DFT results

| Crystal | Space group | System | Method | Remark | Result |
|---|---|---|---|---|---|
| amorphous Al2O3 with 7.2 OH per nm² | - | O atom (in CH3O3S; bonded to S; accepting an H bond from O; one of 2 alike) of reacted MeSO3H (split into CH3O3S (on Al) and H (on O)), coverage 0.90 per nm² | HSE06 ΔSCF on r2SCAN+rVV10 geometries | not checked against measurements; one small patch, and a learned potential made the glass; the surface is metastable, as it has a lower form; other products may be lower | core-level O 1s binding-energy shift (relative to O bonded to S in gaseous MeSO3H) -1.01 eV |
| Cl impurity at the fcc-Cu Σ13(320)[001] STGB | - | one solute atom per 0.69 nm² | GGA-PBEsol | only its sign in r2SCAN was checked against measurements | Rice-Wang change in the work of separation per solute atom (negative if embrittling) (solute left where the cleavage finds it) -2.42 eV |
| gaseous Si(SiMe3)F3 | - | name: trifluoro(trimethylsilyl)silane | r2SCAN-D4//ωB97X-D3(BJ) | not checked against measurements; the ion is at best metastable; a dipole-bound anion wouldn't show in this basis | adiabatic electron affinity -0.32 eV |
| perovskite modification of SrTiO3 | - | (111) film at -2% biaxial strain, space group P-1 | r2SCAN+rVV10 | not checked against measurements | effective coordination number of Ti 6; largest displacement of Ti from its ideal site 0.00 Å; largest displacement of O from its ideal site 0.18 Å |
| the gas-phase ion-pair formation e⁻ + IrCl4 → IrCl3⁺ + Cl⁻ + e⁻ | - | - | r2SCAN-D4//ωB97X-D3(BJ) | not checked against measurements; a ground state's spin is unsure | thermochemical threshold energy at 0 K 8.25 eV |
| OH-terminated amorphous SiO2 (4.1 OH nm⁻²) | - | reaction O-[C3H9Si]* + Hf(MeCp)2Me(OMe) → O-Hf(MeCp)2(OMe)* + [C3H9Si]Me (Hf(MeCp)2Me(OMe) = methoxo(methyl)bis(methylcyclopentadienyl)hafnium) at a full inhibitor layer of (dimethylamino)trimethylsilane (bound by SiMe3(NMe2) + H* → SiC3H9* + C2H7N; 2.8 per nm²), less one molecule per cell,, 1.45 nm² cell, gas at 10 Pa | transition-state theory on rev-vdW-DF2//r2SCAN+rVV10 | not checked against measurements; a spectator ligand has slipped on or left its metal; an unconfirmed saddle; one patch of a glass that a learned potential made; the separated products may be too high; the slab has a lower form; with estimated vibrations | log10 of the net rate per site in s⁻¹, ignoring competing reactions (150 °C) -21.5; log10 of the net rate per site in s⁻¹, ignoring competing reactions (250 °C) -18.2; log10 of the net rate per site in s⁻¹, ignoring competing reactions (350 °C) -15.9 |
| the gas-phase dissociation CF3CF2CH3 → CH3CFCF3 + F | - | parent molecule: 1,1,1,2,2-pentafluoropropane | PBE0-D3(BJ)//ωB97X-D3(BJ) | not checked against measurements | bond dissociation energy at 0 K 4.89 eV |
| amorphous In-Ga-Zn-O (In:Ga:Zn = 5:1:6) | - | O atom (bonded to 1 In and 2 Zn; 2.81 Å from the defect) at an O vacancy holding two H (charge +2; as one H on metal and a hydroxyl; the missing O was bonded to 3 In; nearest metals In at 2.0 Å, In at 2.3 Å, In at 2.6 Å, In at 2.9 Å and In at 3.3 Å) | r²SCAN | not checked against measurements; a learned potential made the glass; without the cell's charged background, about 0.2 eV higher per unit of positive charge; with the core hole its sign may differ | initial-state O 1s binding-energy shift (relative to its element's mean in the defect-free film) -0.32 eV; initial-state O 1s binding-energy shift (relative to the same atom without the defect) 0.07 eV |
| w-ZnO | - | (0001) film at 0% biaxial strain, uniform polarization reversal through the layered hexagonal structure | LDA | not checked against measurements | switching barrier 268.8 meV per formula unit |
| the aqueous cleavage of the Si-O bond of Si(CH3)(OH)2-OSiH3 (a cluster model of a low-k organosilicate) by water (helped by HF) | - | 3 further explicit waters, etchant at 1 mol/L, direct path with no adduct | r2SCAN-D4/SMD//B3LYP-D4 | this method missed its lab check | Gibbs energy barrier at 25 °C (largest rise from the reactants or any minimum reached first) 83.0 kJ/mol; log10 of the Eyring rate per bond in s⁻¹ (25 °C, 1 mol/L of etchant) -1.8 |
| tetragonal TiBaO3 | No. 99 | nickel-on-titanium substitution | r2SCAN with HSE06 band edges | the perfect host is probably unstable at 0 K; this method missed its lab check on levels | zero phonon line (electron capture at charge 0) 2.31 eV; relaxation energy (electron capture at charge 0) 1.20 eV; mean phonon energy (electron capture at charge 0) 60 meV; lower bound on the Huang Rhys factor (electron capture at charge 0) 20.0; classical barrier to nonradiative capture (electron capture at charge 0) 0.26 eV; emission width at 300 K (electron capture at charge 0) 0.70 eV |
| O loss from RuO2F2⁺ to give RuOF2⁺ in the gas phase | - | - | ωB97M-V//ωB97X-D3(BJ) | not checked against measurements; unsure, as CCSD(T) disagrees; a ground state's spin is unsure | dissociation energy at 0 K 2.94 eV |
| cubic ZrC | - | - | rev-vdW-DF2 | - | highest phonon frequency, without LO-TO splitting 682 cm-1; zero-point energy 0.069 eV/atom; vibrational entropy at 298 K per mole of formula units 33.8 J/(mol K) |
| H_O (one H on an O site) in amorphous In-Ga-Zn oxide with In:Ga:Zn = 1:1:2 | - | mean over sites, Fermi level at the conduction band minimum, against ½O2 and ½H2 | DD-PBE0 | a learned potential made the glass; not checked against measurements | formation energy (charge +1) 3.65 eV |
| O-covered Mo(110) (0.50 ML, threefold sites, 2×1) | - | C atom (bonded to H and 2 N; C-N 1.34 Å) of intact adsorbed 1,2,4-triazole, coverage 0.89 per nm² | PBEsol ΔSCF on r2SCAN+rVV10 geometries | not checked against measurements | core-level C 1s binding-energy shift (relative to C bonded to H and 2 N in gaseous triazole, 1.32 and 1.36 Å from its heavy neighbours, after adding the adsorbate-free surface's work function) -1.24 eV |
| gaseous O2 | - | name: oxygen | ωB97M-V//ωB97X-D3(BJ) | not checked against measurements | anion vertical detachment energy 0.89 eV |
| amorphous In-Ga-Zn-O (In:Ga:Zn = 3:1:1) | - | O atom (bonded to 3 In and 1 Zn; to 3 In without the defect; 2.22 Å from the defect) at an O vacancy holding one H (charge +1; as H on metal; the missing O was bonded to 1 In and 3 Zn; nearest metals Zn at 2.0 Å, Zn at 2.1 Å, Zn at 2.4 Å, In at 2.5 Å and In at 3.0 Å) | LAK on r2SCAN geometries | such values missed their lab check; a learned potential made the glass | quadrupole coupling C_Q of ¹⁷O 2.55 MHz |
| GaP | No. 186 | (0001) extrinsic stacking fault | LDA on r2SCAN geometries | not checked against measurements | fault energy -71.8 mJ/m² |
| amorphous Si3N4 with 4.3 NH2 and 4.3 NH per 100 Å² of surface | - | MoO2Cl2 adsorbed on a full inhibitor layer of 1,2,4-triazole (bound by triazole + NH2* → C2H2N3* + NH3; 3.4 per nm²), 1.16 nm² cell | HSE06-D3(BJ)//r2SCAN+rVV10 | not checked against measurements; one patch of a glass that a learned potential made; the slab has a lower form | molecular adsorption energy (negative if bound) -1.33 eV |
| interstitial H in non-crystalline In-Ga oxide of metal ratio In:Ga = 1:2 | - | 180-atom sample no. 8 | HISS | a learned potential made the glass; not checked against measurements | transition level below conduction band (+1/-1, between each charge's most stable site, counting only the hydride at -1) -0.55 eV; transition level below conduction band (+1/-1, between each charge's most stable site) -0.30 eV |
| HfSiO4 (amorphous) | - | one H2O molecule, at one cell's bottleneck, in a ring of 7 Si and 7 O atoms, centred 2.25 Å from the nearest atom of the undisturbed glass, closest contact H to O 2.01 Å | r2SCAN+rVV10 | not checked against measurements; a learned potential made the glass; for the intact gas, which may also react with the glass; one of the path's saddles is unconfirmed, so the barrier may be too low; a lower path may be missing | barrier to permeation (highest point of the easiest path through the glass, relative to the free gas) -0.02 eV; barrier to diffusion (highest point of the easiest path through the glass, relative to the lowest site) 1.33 eV; zero-point correction to the barrier to permeation 0.10 eV |
| dissociation of adsorbed TiBr into adsorbed Ti and Br atoms on the Si-terminated (021) surface of C49-TiSi2 (lattice constants a < c < b) | - | - | harmonic transition-state theory on RPBE//rev-vdW-DF2 | the surface itself rearranges | log10 of the forward rate constant in s⁻¹ (200 °C) -2.1; log10 of the forward rate constant in s⁻¹ (300 °C) 0.4; log10 of the forward rate constant in s⁻¹ (400 °C) 2.1; log10 of the backward rate constant in s⁻¹ (300 °C, per site at unit coverages) 8.0 |
| gas-phase reaction Al(C2H5)3 + N2H4 → Al(NH2NH)(C2H5)2 + C2H6 | - | - | PBE0-D3(BJ)//ωB97X-D3(BJ) | the same calculation in ωB97M-V missed its lab check on activation energies | activation enthalpy at 298 K (from separated reactants, singlet path) -1.5 kJ/mol |
| SiCl4 adsorbed on graphite(0001) | - | coverage 0.77 per nm², intact | r2SCAN+rVV10 | not checked against measurements | adsorption energy (negative if bound) -0.43 eV |
| the gas-phase dissociative electron attachment e⁻ + WOI2 → WOI⁻ + I | - | - | PBE0-D3(BJ)//ωB97X-D3(BJ) | not checked against measurements; a ground state's spin is unsure | thermochemical threshold energy at 0 K 1.68 eV |
| adsorbed AlCl3 on hydroxylated anatase-TiO2(001), 4.7 terminal OH/nm² | - | coverage 0.78 per nm², intact | r2SCAN+rVV10 | not checked against measurements; the real surface's reconstruction is left out; counts from the monomer, though the vapour can be largely dimers | adsorption energy (negative if bound) -2.22 eV |
| aqueous cleavage of the Hf-O bond of Hf(OH)3-OTi(OH)3 (a cluster model of doped or mixed HfO2) by HF2⁻ | - | 3 further explicit waters, etchant at 1 mol/L, a path on which the metal first binds the new group | ωB97M-V/SMD//B3LYP-D4 | this method missed its lab check; another path, with a much lower barrier, may be taken instead; the metal has fewer neighbors than in many solids, so may react far more easily than its film; the metal may hold too few waters; ωB97M-V's barriers on metals are below measured ones; forms with a further bridge, which can be much lower, were left out | gas-phase electronic part of the Gibbs energy barrier at 25 °C 77.6 kJ/mol; continuum solvation part of the Gibbs energy barrier at 25 °C -3.2 kJ/mol; zero-point part of the Gibbs energy barrier at 25 °C -5.5 kJ/mol; thermal enthalpy part of the Gibbs energy barrier at 25 °C -1.1 kJ/mol; entropic (-TΔS) part of the Gibbs energy barrier at 25 °C 1.4 kJ/mol |
| amorphous SiO2 with one OH group to six Si (modelled as Si36O75H6) | - | reaction Si-OH + HCl → Si-Cl + H2O of one molecule with one Si-OH bond, at one 1.62 Å bond picked for a low product, with the attacked Si bonded to 4 O, and the leaving O to 1 H and 1 Si at an angle of 124° to the bond | r2SCAN on r2SCAN+rVV10 geometries | barely checked against measurements; the glass is a bond-switching model; probably about 0.2 eV too low, to judge by coupled cluster on molecules | transition-state energy (relative to the free gas and the empty glass) 1.07 eV; activation barrier (from the molecule's lowest state beside the bond) 1.08 eV |
| isolated MgO(110) slab of 5 cation planes built from the B1 (Fm-3m) phase | - | bare | one-shot HSE06 on r2SCAN+rVV10 orbitals and geometries | not checked against measurements; the k-mesh can miss a band edge | electron affinity (from the bulk band edge, mean of both faces) 0.32 eV |
| 2H-WSe2 | No. 194 | copper-on-tungsten substitution | HSE | - | distance from the Cu atom to its nearest neighbour, Se (charge 0) 2.41 Å; displacement of the Cu atom from the lattice site (charge 0) 0.50 Å; distance from the Cu atom to its nearest neighbour, Se (charge -1) 2.39 Å; displacement of the Cu atom from the lattice site (charge -1) 0.49 Å; distance from the Cu atom to its nearest neighbour, Se (charge -2) 2.39 Å; displacement of the Cu atom from the lattice site (charge -2) 0.49 Å |
| amorphous SiOCN with 11% H (modelled as Si40O40N18C10H14) | - | reaction Si-N + H2O → Si-OH + H-N of one molecule with one Si-N bond, mean over 3 typical bonds | r2SCAN+rVV10 | barely checked against measurements; the glass is a bond-switching model; probably about 0.2 eV too low, to judge by coupled cluster on molecules; at some sites the attacked bond doesn't fully break; at some sites it includes a lasting rearrangement of the glass; at some sites a higher saddle may lie on the way | transition-state energy (relative to the free gas and the empty glass) 1.39 eV |
| reaction Ni(iPr-amd)* → Ni(CH3CH(CH3)NC(CH3)NC(CH3)CH3)* + H* on Ni-terminated δ-Ni2Si(100) (axes b < a < c) | - | iPr-amd: N,N'-diisopropylacetamidinate | harmonic transition-state theory on rev-vdW-DF2 | this method missed its lab check on barriers | log10 of the forward rate constant in s⁻¹ (200 °C) 8.6; log10 of the forward rate constant in s⁻¹ (300 °C) 9.6; log10 of the forward rate constant in s⁻¹ (400 °C) 10.2; log10 of the backward rate constant in s⁻¹ (300 °C, per site at unit coverages) 8.4 |